Calculated properties

Mg4Rh7P6 in Im-3m | r2SCAN | ΔEf -0.84 eV per atom
Li₃Pt in P6₃/mmc, #194 | r2SCAN | ΔEf -0.39 eV per atom
GaSi2P in Pmn21 | r2SCAN | ΔEf -0.23 eV per atom
Hg₂PI in I-42d, #122 | r2SCAN+rVV10 | ΔEf -0.12 eV per atom
HfSeS in R3m, #160 | r2SCAN+D4 | ΔEf -1.68 eV per atom
CsPd₅AuI₂ in P4/mmm, #123 | r2SCAN | ΔEf -0.27 eV per atom
V₂IrBe₃ in R-3m, #166 | r2SCAN | ΔEf -0.39 eV per atom
strontium gallate in R-3m, #166 | HSE06 | ΔEf -2.12 eV per atom
Ca₂RhH₄ in I4/mmm, #139 | r2SCAN | ΔEf -0.65 eV per atom
Ac₂PdPt in Amm2, #38 | r2SCAN | ΔEf -1.04 eV per atom
TiGaAl₂ in I4/mmm, #139 | r2SCAN+rVV10 | ΔEf -0.45 eV per atom
LiTlC₄O₄ in I-4, #82 | r2SCAN | ΔEf -0.85 eV per atom